| Formula | Space group | Case | Functional | Result |
|---|---|---|---|---|
| Y₂ZnIn | Fm3̄m, #225 | +0.5% (110) biaxial strain | r2SCAN+SOC | density of states within about 0.2 eV of the Fermi level 0.642 states/eV per atom; mean Fermi velocity 3.773 10⁵ m/s; energy relative to the unstrained cell 0.521 meV/atom; mean in-plane stress, positive in tension 0.681 GPa |
| TiZn₂Sb | I4̄m2, #119 | - | DFT (PBEsol) | resistivity times mean free path, ρλ (mean over directions) 16.08 10⁻¹⁶ Ω m²; resistivity times mean free path, ρλ (in the basal plane) 14.57 10⁻¹⁶ Ω m²; resistivity times mean free path, ρλ (along c) 20.26 10⁻¹⁶ Ω m²; Poisson's ratio (Hill average) 0.242; longitudinal speed of sound in a polycrystal 5.041 km/s; transverse speed of sound in a polycrystal 2.940 km/s |